We ran r²SCAN on a neutral C vacancy in ScTiC2 (R-3m) and found that its energy to create a vacancy of the most electronegative constituent is -0.93 eV and its vacancy-induced change in total magnetic moment is 0.00 μB. When the neutral O vacancy (VO) in Lu$_2$Ni$_2$O$_7$ (Fd-3m, No. 227) is calculated with r²SCAN+U, the energy to create a vacancy of the most electronegative constituent is 1.13 eV and the vacancy-induced change in total magnetic moment is 0.00 μB. We ran r²SCAN on the neutral B vacancy (VB) in ordered Hf$_{0.5}$Ti$_{0.5}$B$_2$ (P6/mmm, No. 191) and found that its energy to create a vacancy of the most electronegative constituent is 3.23 eV and its vacancy-induced change in total magnetic moment is 0.00 μB. We ran r²SCAN on the neutral C vacancy (VC) in C$_5$Hf$_2$Ta$_4$ (C2/m, No. 12) and found that its energy to create a vacancy of the most electronegative constituent is 2.24 eV and its vacancy-induced change in total magnetic moment is 0.00 μB. When the neutral N vacancy (VN) in Ba$_3$N$_{28}$Si$_{16}$Y$_2$Zr$_2$ (P3m1, No. 156) is calculated with r²SCAN, the energy to create a vacancy of the most electronegative constituent is 4.11 eV and the vacancy-induced change in total magnetic moment is 1 μB. When a neutral Pt vacancy in CaPt5 (P6/mmm) is calculated with r²SCAN, the energy to create a vacancy of the most electronegative constituent is 1.13 eV and the vacancy-induced change in total magnetic moment is 0.00 μB. When the neutral S vacancy (VS) in Ag$_2$BaS$_4$Si (I-42m, No. 121) is calculated with HSE06, the energy to create a vacancy of the most electronegative constituent is 2.59 eV and the vacancy-induced change in total magnetic moment is 0.00 μB. When the neutral C vacancy (Vac$_{\mathrm{C}}$) in C$_4$Ta$_3$V (R-3m, No. 166) is calculated with r²SCAN, the energy to create a vacancy of the most electronegative constituent is 0.00 eV and the vacancy-induced change in total magnetic moment is 0.34 μB.